First-principles data

Calculations on a vacant C site paired with As substituting for Si in 4H-SiC (4H polytype, charge +2, spin 1/2, on the hexagonal site of C and the hexagonal site of Si, about C3v symmetry, nucleus: As with 3 C at 1.95 Å, part of the defect and with the most spin) with DD-PBE0 on HSE06 geometries (remark: the isotropic part lacks core polarization) yield an isotropic ⁷⁵As hyperfine coupling a of 1179 MHz and an axial ⁷⁵As hyperfine coupling b (A∥ = a + 2b) of 87.0 MHz. With ωB97M-V without VV10//ωB97X-D3(BJ), we obtain for gaseous Rh(hfac)(CO)2 (name: dicarbonyl(hexafluoroacetylacetonato)rhodium) a dipole moment of 1.04 D. With r2SCAN, we obtain for Cu interstitial migration in TiB2 (P6/mmm, #191) a Bader charge of Cu (in the lowest state) of -0.62 e, a magnetic moment of Cu (in the lowest state) of 0.0 μB, a relaxation volume (in the lowest state) of 17.7 Å³, a shortest Cu-B distance (in the lowest state) of 1.89 Å and a shortest Cu-Ti distance (in the lowest state) of 2.41 Å. Calculations on the reaction H2O2 + SiH(OH)(PH2)(SiH3) → H2O + Si(OH)2(PH2)(SiH3) in aqueous solution (undissociated molecules at 1 mol/L in pure water, no explicit solvent) with PBE0-D3(BJ)/SMD//B3LYP-D4 (remark: checked against only a few measurements) yield a Gibbs energy of reaction at 25 °C of -429.6 kJ/mol. With transition-state theory on r²SCAN+rVV10, we obtain for the reaction O-H* + SiH4 → O-SiH3* + H2 on NH2/OH/NH-terminated amorphous Si2N2O (1.7, 3.4 and 3.4 groups/nm², respectively) (1.18 nm² cell, gas at 10 Pa) (remark: this method missed its lab check on sticking probabilities; its edge-sharing tetrahedra may be unusually reactive; one patch of a glass that a learned potential made; the slab has a lower form) a Arrhenius activation energy of the reaction from the adsorbed state (250 °C) of 1.27 eV, a log10 of the prefactor of the reaction from the adsorbed state in s⁻¹ (250 °C) of 11.6, a log10 of the rate constant of the reaction from the adsorbed state in s⁻¹ (250 °C) of -0.6, a log10 of the reverse rate constant in s⁻¹ (250 °C) of -7.5 and a log10 of the reaction probability per collision (250 °C) of -13.2. With transition-state theory on optB88-vdW//r²SCAN+rVV10, we obtain for the reaction O-H* + AlMe2(OiPr) → O-AlMe2* + iPrOH (AlMe2(OiPr) = isopropoxodimethylaluminium) at a full inhibitor layer of acetylacetone (enol) (bound by Hacac + OH* → C5H7O2* + H2O; 3.6 per nm²), less one molecule per cell, on amorphous Al2O3 with 7.2 OH/nm² (1.11 nm² cell, gas at 10 Pa) (remark: not checked against measurements; from a constrained structure, not a true saddle; one patch of a glass that a learned potential made; the slab has a lower form; with estimated vibrations) a log10 of the net rate per site in s⁻¹, ignoring competing reactions (150 °C) of 4.4, a log10 of the net rate per site in s⁻¹, ignoring competing reactions (250 °C) of 4.3 and a log10 of the net rate per site in s⁻¹, ignoring competing reactions (350 °C) of 4.2. Calculations on Mg-substituted IrSi(011) (Si-terminated, one Si → Mg, site depth 1.5 Å) (axes b < a < c) with BEEF-vdW on rescaled rev-vdW-DF2 geometries (remark: the same calculation in rev-vdW-DF2 missed its lab check on pure metals; reference state: a whole plane shifted sideways, so it may depend on the slab's size) yield a segregation energy (from the like site 4.5 Å deep, negative if this site is favored) of 0.01 eV. With r²SCAN molecular dynamics, we obtain for one impact of a neutral 25 eV He atom on bare W(100) (incident along the normal, on a line that passes 1.08 Å from W at the top and 1.44 Å from W 1.5 Å below the top, slab at 0 K, depths below the host's highest atom, negative above it) (remark: one trajectory, not a mean) a kinetic energy of the slab (at 39.8 fs) of 3.35 eV and a kinetic energy of the slab (at 81.1 fs) of 1.14 eV. With r²SCAN+rVV10, we obtain for mono-H-terminated Si(100)-(2×1) (one H bonded to each dimer atom) following adsorption of 2.5 HF per nm² (1.18 nm² cell) (remark: a rebuilt layer, which a real surface needn't reach; from a provisional projection) a mean H-Si ICOHP (added H bonded to 1 Si) of -5.99 eV and a mean H-Si bond order ICOBI (added H bonded to 1 Si) of 0.94. Calculations on the gas-phase dissociation SeH(tBu) → SeH + tBu with ωB97M-V//ωB97X-D3(BJ) (remark: not checked against measurements) yield a bond dissociation energy at 0 K of 2.48 eV. Calculations on polar orthorhombic (Pca21) HfO2 with Sr on 3.12% of the cation sites and compensating vacancies on 1.56% of the O sites (clamped to the polar phase's (111) plane at 0% biaxial strain, in its own lowest orientation, one quasi-random Hf31SrO63 cell) with PBEsol (remark: not checked against measurements) yield an energy relative to the polar Pca21 film of 0.0 meV per formula unit. With r²SCAN + SOC, we obtain for Y3In5 (Cmcm, #63) (r2SCAN structure, axes b < a < c) a ballistic conductance per area (across the (111) plane) of 0.305 ×10¹⁵ S/m².